the boron impurity neighbouring 1 Ti in a cavity of the amorphous Ti₀.₃₃(Si,Ge)0.67 overlayer at its junction with the Si₀.₅Ge₀.₅ substrate (site 2 of sample 4) was studied in r2SCAN (our DFT code, unrelaxed, k points: 4), where its segregation energy from the bulk equals -0.21 eV and its shift of the electron barrier equals -0.001 eV.

Within HSE06+SOC, Al for Si in plane 2 (site 3, with 4 Si as neighbours) at a contact of amorphous Zr0.50Si0.50 on Si, sample 1 is found to have a segregation energy from the bulk of -0.73 eV and a shift of the electron barrier of 0.343 eV.

the Si-site P impurity in the amorphous overlayer of Ti₀.₅₀(Si,Ge)0.50/Si₀.₅Ge₀.₅ contact sample #15 (site #2, neighbors Ti ×1, Ge ×2, Si ×2) was studied in r2SCAN (VASP, relaxed), where its segregation energy from the bulk equals -0.59 eV, its shift of the electron barrier equals -0.159 eV and its volume added by the dopant equals -1.94 Å³.

S for Si in the film (site 1, with 3 Ti and 3 Si as neighbours) at a contact of amorphous Ti0.50Si0.50 on Si, sample 13 was studied in HSE06+SOC, where its segregation energy from the bulk equals -2.90 eV and its shift of the electron barrier equals -0.144 eV.

B for Si in the film (site 12, with 4 Ti and 4 Si as neighbours) at a contact of amorphous Ti0.33Si0.67 on Si, sample 1 was studied in r2SCAN (our DFT code, on VASP's structure), where its segregation energy from the bulk equals -0.71 eV and its shift of the electron barrier equals 0.024 eV.

Within HSE06+SOC, As for Si in plane 3 (site 4, with 4 Si as neighbours) at a contact of amorphous Ti0.50Si0.50 on Si, sample 14 is found to have a segregation energy from the bulk of -0.91 eV and a shift of the electron barrier of -0.08 eV.

a-Ti₀.₅₀(Si,Ge)0.50/Si₀.₅Ge₀.₅ interface model 4 with Al_Ge in plane 4 (site 3, first shell of 1 Ge and 3 Si) was studied in HSE06+SOC, where its segregation energy from the bulk equals -0.51 eV and its shift of the electron barrier equals 0.560 eV.

Ga_Ge in the amorphous layer of the a-Ti₀.₅₀(Si,Ge)0.50/Si₀.₅Ge₀.₅ contact (sample 13, site 1, neighbors: 5 Ti + 1 Ge) was studied in HSE06+SOC, where its segregation energy from the bulk equals -0.89 eV and its shift of the electron barrier equals -0.08 eV.

S for Si in the film (site 1, with 3 Ge and 1 Si as neighbours) at a contact of amorphous Ti0.50(Si,Ge)0.50 on Si0.5Ge0.5, wide sample 6 was studied in r2SCAN (VASP, unrelaxed, k points: 3), where its segregation energy from the bulk equals -1.70 eV and its shift of the electron barrier equals -0.277 eV.

Within r2SCAN (VASP, unrelaxed, k points: 2, spin orbit: False), Sn for Si in plane 3 (site 1, with 4 Si as neighbours) at a contact of amorphous Mo0.33Si0.67 on Si, sample 2 is found to have a segregation energy from the bulk of 0.13 eV and a shift of the electron barrier of -0.006 eV.

P substituting for Si in the film (site 23, 7 Ti and 2 Si neighbors) of the amorphous Ti₀.₅₀Si₀.₅₀/Si contact (wide sample 7) was studied in r2SCAN (our DFT code, on VASP's structure, k points: 3), where its segregation energy from the bulk equals -0.63 eV and its shift of the electron barrier equals 0.001 eV.

Within r2SCAN (VASP, relaxed, k points: 3), Al for Si in plane 4 (site 3, with 4 Si as neighbours) at a contact of amorphous Ti0.50Si0.50 on Si, wide sample 3 is found to have a segregation energy from the bulk of -0.9 eV, a shift of the electron barrier of 0.259 eV and a volume added by the dopant of 1.16 Å³.

Se-doped a-Ti₀.₅₀Si₀.₅₀/Si contact sample 14 (dopant on Si site 2, layer 2, coordination: 2 Ti + 3 Si) was studied in r2SCAN (VASP, relaxed, force limit: 0.015, k points: 3), where its segregation energy from the bulk equals -1.45 eV, its shift of the electron barrier equals 0.165 eV and its volume added by the dopant equals -6.36 Å³.

Sn-doped a-Ti₀.₅₀Si₀.₅₀/Si contact sample 11 (dopant on Si site 1, layer 1, coordination: 3 Ti + 3 Si) was studied in r2SCAN (our DFT code, unrelaxed), where its segregation energy from the bulk equals -0.46 eV and its shift of the electron barrier equals -0.006 eV.

Within HSE06 (our DFT code, unrelaxed, spin orbit: False), wide sample 9 of the Si/amorphous Ti₀.₅₀Si₀.₅₀ interface with Sb in place of Si at site 2 of layer 1 (surrounded by 1 Ti and 4 Si) is found to have a segregation energy from the bulk of -0.76 eV and a shift of the electron barrier of -0.105 eV.

P for Si in plane 2 (site 2, with 4 Si as neighbours) at a contact of amorphous Ni0.50Si0.50 on Si, sample 2 was studied in r2SCAN (VASP, unrelaxed, k points: 4), where its segregation energy from the bulk equals -0.61 eV and its shift of the electron barrier equals -0.480 eV.